First-principles data

Within r2SCAN+D3(BJ), MoSnS4 [#187] (remark: doubtful: the gap is so narrow that the bands may be inverted) is found to have a hole effective mass mh* harmonically averaged over directions of 0.941 m0.

Within r2SCAN meta-GGA, ZnSiO3 [#72] ([100] axis strained by +1.5%, remaining dimensions unchanged) is found to have an electron effective mass of 0.47 m0.

TiGeO4 [#65] was studied in GW (G0W0@PBE), where its theoretical smallest direct gap equals 2.857 eV.

Ta2LiRbO6 [#25] ([100] axis strained by +2%, remaining dimensions unchanged) was studied in DFT (PBEsol), where its theoretical smallest direct gap equals 2.180 eV.

Within GFN1-xTB (tight binding), InBAl2P4 [Pm] is found to have a lowest q = 0 optical phonon frequency ν_opt (minus sign if imaginary) of 60.80 cm⁻¹.

Sn3C2Ge [#8] was studied in r2SCAN+rVV10, where its theoretical bandgap equals 0.0 eV.

Within DFT-LDA, SnZrS2Se2 [#6] is found to have a bulk modulus B0 of 34 GPa.

LaTaP2Cl2 [R-3m] (at 6 GPa) was studied in DFT (PBE), where its a-axis lattice constant equals 4.714 Å, its unit-cell parameter c equals 19.77 Å, its theoretical density equals 5.927 g/cm3 and its nearest-neighbor distance averaged over all atoms equals 2.566 Å.